bare, unpassivated amorphous Al2O3, C atom (bonded to H, 2 C and Ru; one of 10 alike) of intact adsorbed RuCp2, coverage 0.90 per nm²
functional: r²SCAN ΔSCF on r²SCAN+rVV10 geometries
remark: its lab check passed, but had no case like this; one small patch, and a learned potential made the glass; a bond of the surface opens
BE(C 1s) relative to E_vac of the surface prior to adsorption (single-line experimental calibration): 291.86 eV

Si, defect pair of substitutional Se and substitutional Ge, charge +1, spin 1/2, about C3v symmetry, nucleus: Se with 3 Si at 2.49 to 2.51 Å and 1 Ge at 2.66 Å, part of the defect, 2.66 Å from the atom with the most spin
functional: HSE
remark: probably depends on the cell's size; the isotropic part lacks core polarization; in a test radical the isotropic part was over 25% off the all-electron value
isotropic ⁷⁷Se hyperfine coupling constant: 1737 MHz
anisotropic ⁷⁷Se hyperfine coupling constant b (A∥ = a + 2b): -3.04 MHz

4H-SiC [P63mc], O on C's site next to Ti on Si's site, 4H polytype, charge +1, spin 1/2, on the hexagonal site of C and the quasi-cubic site of Si, about Cs symmetry, nucleus: Si with 4 C at 1.85 to 1.91 Å, 3.23 Å from the atom with the most spin, mean of 2 alike
functional: PBEsol on HSE06 geometries
remark: the isotropic part lacks core polarization
isotropic ²⁹Si hyperfine parameter A_iso: -14.1 MHz
anisotropic HF interaction constant b for ²⁹Si (defined by A∥ = a + 2b): -0.69 MHz

H transfer from the CH3CH(CH2)CH3 ligand of adsorbed Ru(CH3CH(CH2)CH3)F4 to the Al/Ru-terminated RuAl(110) surface, giving Ru(CH3C(CH2)CH3)F4* + H*
functional: optB88-vdW//rev-vdW-DF2
remark: this method puts whole depositions too far uphill
ΔE_r (each adsorbed species calculated separately): -0.44 eV

zincblende GeSi [F-43m], Au interstitial defect, ordered model, charge +1, no free-carrier scattering
functional: HSE06 (partly with r²SCAN force constants) + T-matrix and Boltzmann transport
remark: the same calculation in r2SCAN missed its lab check on dopants that give free carriers; may not be converged in the phonon mesh; the real, disordered material conducts heat much less well; rough, as an atom is too loosely held to be harmonic
lattice contribution to the thermal conductivity at 300 K with 1 × 10¹⁷ defects per cm³: 130 W/m·K
κ_ph (T = 300 K, n_def = 1 × 10¹⁸ cm⁻³): 116 W/m·K
κ_lat(300 K) at a defect concentration of 1×10¹⁹ cm⁻³: 76.8 W/m·K
lattice thermal conductivity at 300 K for a defect concentration of 1 × 10²⁰ cm⁻³: 29.1 W/m·K

clean wz-ZnO(10-10) surface, ordered monolayer of the carboxylic acid C7H6O2 (R-COOH → RCOO* + H*, R = phenyl, H* on a surface anion), 3.98 molecules per nm², 2 per cell
functional: rev-vdW-DF2
remark: this kind of calculation missed its lab check; such changes were mostly too negative
work function shift ΔΦ on coating (vacuum-level step, excluding band bending): -0.78 eV

surface reaction Ir(CH2CHCH2)3_ads → Ir(CH2CHCH2)2(CH2CHCH)_ads + H_ads on Ir(111) with 5.6 × 10¹⁴ cm⁻² of preadsorbed NH, 1.61 nm² cell
functional: RPBE//rev-vdW-DF2
remark: the layer has a lower arrangement that the search missed; the search may have missed a lower arrangement of the layer; the reactant is unbound in this method, so this means little
transition-state energy relative to the adsorbed reactant: 1.26 eV

amorphous In-Ga-Zn oxide (In:Ga:Zn = 3:2:1), Ga atom (bonded to 4 O; 3.85 Å from the defect) at interstitial H (charge -1; as H on metal; nearest metals In at 1.8 Å, In at 1.9 Å, In at 2.7 Å, In at 3.0 Å and Zn at 3.2 Å)
functional: LAK on r²SCAN geometries
remark: such values missed their lab check; a learned potential made the glass; usually not the lowest form at this charge
C_Q(⁷¹Ga): 12.6 MHz

amorphous oxide of In and Ga in the atomic ratio 1:1, Ga atom (neighbours O at 1.85, 1.86, 1.94 and 2.05 Å; H at 1.80 Å; nearest metal Ga at 2.91 Å; 1.6 Å from the defect) at an O vacancy holding one H (charge +1; as H on metal; the missing O was bonded to 1 In and 2 Ga; nearest metals Ga at 1.6 Å, In at 2.1 Å, Ga at 2.1 Å, In at 3.5 Å and Ga at 3.7 Å)
functional: HSE06 on r²SCAN geometries
remark: such values missed their lab check; a learned potential made the glass
C_Q(⁷¹Ga): -15.1 MHz
EFG asymmetry parameter η: 0.72

reaction MoCp(CO)2* → Mo(CO)2* + (Cp)* on Mo(110) precovered with 11.4 O per nm², 1.75 nm² cell
functional: RPBE//rev-vdW-DF2
remark: the layer has a lower arrangement that the search missed; the barrier may be far too high, as the path may not begin at the reactant's lowest pose; the surface itself rearranges; the layer rearranges into a higher form than its reference, and a lower one may exist; the saddle is mainly another motion than the bond's breaking; the clean surface's cell may differ in width
ΔE_TS relative to the clean surface (gas-phase reference for both): 2.76 eV

GaN, defect pair of Li at the Ga position and F at the N position, charge 0
functional: r²SCAN
N Bader charge averaged over 3 atoms located 2.5 Å from the center of the defect: -1.66 e
Bader charge of one Ga atom 2.6 Å from the defect center: 1.63 e
Ga Bader charge averaged over 2 atoms located 2.7 Å from the center of the defect: 1.63 e
Ga Bader charge averaged over 2 atoms located 3.8 Å from the center of the defect: 1.61 e
N Bader charge averaged over 2 atoms located 3.8 Å from the center of the defect: -1.61 e
Ga Bader charge averaged over 2 atoms located 4.0 Å from the center of the defect: 1.61 e

Al4Sb3As [P-43m], W at the Al position, an ordered alloy
functional: HSE
remark: spin-orbit coupling matters here, and is left out; less sure for a partly filled d or f shell
(+1/0) defect level above the top of the valence band: 0.64 eV
(+1/0) defect level below the bottom of the conduction band: 0.79 eV